When a C atom (in CH2; bonded to 2 H, and to O and Si of the surface) of reacted CH2 (turned into CH3O (with OH from the slab, on Si)) on silanol-terminated α-quartz SiO2(0001) slab (geminal SiOH: 9.7 nm⁻²) (coverage 0.70 per nm²) is calculated with PBEsol ΔSCF on r²SCAN+rVV10 geometries (remark: not checked against measurements; other products may be lower), the C 1s binding energy shift relative to C bonded to 4 H in gas-phase CH4 is 0.84 eV.
We ran r²SCAN ΔSCF on r²SCAN+rVV10 geometries on a C atom (bonded to 3 H and N; C-N 1.42 Å; one of 2 alike) of intact adsorbed ZrCp(NMe2)3 on Ru(0001)-p(2×2)-O (θ = 1/4, hcp sites) (coverage 0.99 per nm²) (remark: not checked against measurements) and found that its ΔEB(C 1s) relative to C bound to 3 H and N in CpZr(NMe2)3 vapor, vacuum-referenced by adding the adsorbate-free surface's work function is -0.63 eV, its initial-state part of the C 1s shift (relative to C bonded to 3 H and N in gaseous ZrCp(NMe2)3, after adding the adsorbate-free surface's work function) is 1.90 eV and its final-state (screening) part of the C 1s shift (relative to C bonded to 3 H and N in gaseous ZrCp(NMe2)3, after adding the adsorbate-free surface's work function) is -2.53 eV.
When a C atom (bonded to 2 H, and to 2 Si of the surface) of intact adsorbed CH2 on bare Si(100), with buckled dimers (p(2×2)) (coverage 0.85 per nm²) is calculated with r²SCAN ΔSCF on r²SCAN+rVV10 geometries (remark: not checked against measurements), the C 1s binding energy shift relative to C bonded to 4 H in gas-phase CH4 is -2.24 eV, the C 1s binding-energy shift excluding final-state relaxation, relative to C coordinated to 4 H in gaseous CH4 is 1.55 eV and the core-hole screening part of the C 1s CLS relative to C coordinated to 4 H in an isolated CH4 molecule is -3.79 eV.
We ran HSE06 ΔSCF on r²SCAN+rVV10 geometries on a C atom (bonded to H and 2 C; one of 4 alike) of intact adsorbed benzotriazole on hydroxylated m-HfO2(-111) slab with 2.3 singly coordinated and 2.3 bridge-bonded OH groups per nm² of surface (coverage 0.76 per nm²) (remark: not checked against measurements) and found that its core-level C 1s binding-energy shift (relative to C bonded to H and 2 C in gaseous benzotriazole, 1.38 and 1.40 Å from its heavy neighbours) is -0.16 eV.